{"formula": "ordered RbTa0.75Nb0.25O3", "sg": "Im-3m", "xc": "SevenNet-0 (machine-learned potential)", "remark": "without LO-TO splitting", "ω_max(Γ) [cm⁻¹]": 811}
{"formula": "carbon diselenide (CSe2)", "sg": "P4_2/mnm", "case": "pressure: 0.5 GPa", "xc": "HSE06+D3", "remark": "without LO-TO splitting", "ω_max(Γ) [cm⁻¹]": 1313}